Simulation summary

Si-site vacancy in the interface region of SiO2 on a 4H-SiC(1-100) substrate, 5.6 Å into the 4H-SiC from interface 2, at a site bonded to 4 C by HSE06 (remark: one site in one model; this method missed its lab check) -> vertical level above valence band of 4H-SiC (charge -2 to -3) 3.21 eV, relaxation energy after the vertical transition (charge -2 to -3) 0.37 eV, vertical level above valence band of 4H-SiC (charge -3 to -2) 2.50 eV, relaxation energy after the vertical transition (charge -3 to -2) 0.34 eV, mass-weighted displacement ΔQ between the charge states (-2/-3) 0.9 amu^½ Å